Formula & Space group & Method & Result \\
\hline
Pd$_2$NiSb$_2$ & Ibam, orthorhombic & DFT (r2SCAN) & average Bader volume of Ni 12.3 Å³; average Bader volume of Pd 17.9 Å³; average Bader volume of Sb 20.6 Å³ \\
AlZnMgCa & F-43m, cubic & DFT (r2SCAN) & average Bader volume of Ca 13.9 Å³; average Bader volume of Mg 7.5 Å³; average Bader volume of Zn 28.3 Å³; average Bader volume of Al 34.7 Å³ \\
ZnPt$_9$V$_2$ & P4/mmm, tetragonal & DFT (r2SCAN) & average Bader volume of V 9.0 Å³; average Bader volume of Pt 16.5 Å³; average Bader volume of Zn 10.0 Å³ \\
CdAg$_3$Na$_3$Br$_8$ & R-3m, rhombohedral & r2SCAN+rVV10 & average Bader volume of Na 9.4 Å³; average Bader volume of Ag 20.0 Å³; average Bader volume of Cd 17.0 Å³; average Bader volume of Br 35.3 Å³ \\
Ca$_{16}$Si$_{17}$N$_{34}$ & F-43m, cubic & DFT (r2SCAN) & average Bader volume of Ca 12.4 Å³; average Bader volume of Si 3.2 Å³; average Bader volume of N 17.3 Å³ \\
Al$_3$ZrSc$_{12}$ & P4/mmm, tetragonal & DFT (r2SCAN) & average Bader volume of Sc 16.8 Å³; average Bader volume of Zr 43.0 Å³; average Bader volume of Al 37.0 Å³ \\
Fe4Rh15Ir & P4/mmm & DFT (r2SCAN) & average Bader volume of Fe 9.9 Å³; average Bader volume of Rh 14.4 Å³; average Bader volume of Ir 15.1 Å³ \\
Sr$_4$B$_2$O$_8$ & P-1, triclinic & DFT (r2SCAN) & average Bader volume of Sr 17.2 Å³; average Bader volume of B 1.7 Å³; average Bader volume of O 16.5 Å³ \\